Simulation summary

[revPBE] Y2GeSiO7 (Cm), Cl substituting for O (site 5 of 5), 1 in 21: net spin moment of the cell = 1 μB, largest spin moment on one atom = 0.253 μB
[GGA-PBEsol] GeSi5N8 (I-4), neutral N vacancy (next to 3 Si), 28-atom cell (remark: doubtful): net spin moment of the cell = 0.485 μB, largest spin moment on one atom = 0.077 μB
[SCAN] HfZr3O8 (Amm2), O-site N (site 2 of 6), 6.25% N substitution: net spin moment of the cell = 1 μB, largest spin moment on one atom = 0.497 μB
[DFT-LDA] β-bismuth(I) iodide, I-site Se (site 2 of 2), site fraction 1/12 (remark: doubtful): net spin moment of the cell = 0.000 μB, largest spin moment on one atom = 0.000 μB
[GGA-PBE] chromium(III) nitride (CrN) (I4/mmm), neutral N monovacancy, supercell of 32 atoms: net spin moment of the cell = 0.851 μB, largest spin moment on one atom = 2.091 μB
[vdW-DF-cx] gallium monophosphide (GaP), neutral Ga monovacancy, supercell of 32 atoms (remark: doubtful: the moment doesn't fit the electron count, so bands are partly filled on this k-mesh): net spin moment of the cell = 1.68 μB, largest spin moment on one atom = 0.289 μB
[rev-vdW-DF2] NaLiBa2As2 (P-62m), As-site Se (next to 6 Ba and 3 Na), site fraction 1/12 (remark: doubtful: the moment doesn't fit the electron count, so bands are partly filled on this k-mesh): net spin moment of the cell = 0.557 μB, largest spin moment on one atom = 0.018 μB
[PBE+D3(BJ)] 2H-WSe2 (P63/mmc), Sb substituting for W, 1 in 8 (remark: doubtful): net spin moment of the cell = 1 μB
[GGA-PBEsol] Ge3Si3N8 (C2), Si-site Al (site 1 of 2), site fraction 1/6: net spin moment of the cell = 0.999 μB, largest spin moment on one atom = 0.066 μB
[GGA-PBEsol] cubic perovskite potassium trifluoromanganate, Mn-site Al, site fraction 1/8 (remark: doubtful: the moment doesn't fit the electron count, so bands are partly filled on this k-mesh): net spin moment of the cell = 4.519 μB, largest spin moment on one atom = 4.369 μB
[GGA-PBE] GeSi2N4 (Cc), Si-site Sb (site 2 of 2), site fraction 1/8 (remark: doubtful): net spin moment of the cell = 0.938 μB
[r²SCAN] LaSi2NbO8 (I-4m2), Si-site Ga (site 2 of 2), site fraction 1/8 (remark: doubtful): net spin moment of the cell = 0.998 μB